Mg2CdO3 (space group Immm, orthorhombic), (0 1 0) slab, 8.9-Å-thick slab | HSE06@PBE | electron affinity: 2.85 eV
alpha-GeSe (space group Pnma), sheet, 3 layers | rev-vdW-DF2 | mean distance to the nearest neighbour: 2.565 Å | height between the outermost atoms: 13.68 Å | mean spacing of the layers: 5.550 Å
NbW2MoS8 (space group P3m1, trigonal), neutral sulfur monovacancy (V_S) (site 5 of 8), 36-atom simulation cell | vdW-DF-cx | density of states within about 0.4 eV of the Fermi level: 0.254 states/eV per atom
ordered W0.5Mo0.5Si2 (space group C2/m, monoclinic), (1 0 0) slab, 4.0-Å-thick slab | PET-MAD-S 1.6 (machine-learned potential) | surface energy: 2.25 J/m2